In4AuNi2, (10-11) thin film, ~7 Å thick, indexed on the ordered crystal's axes, outermost In replaced by Bi
functional: PBEsol+DMFT
computed band gap: 0.0 eV

SnHf2S5Se (P3m1), P substitutional on Se, site fraction 1/4
functional: r²SCAN+D3(BJ)
substitution energy: 2.5 eV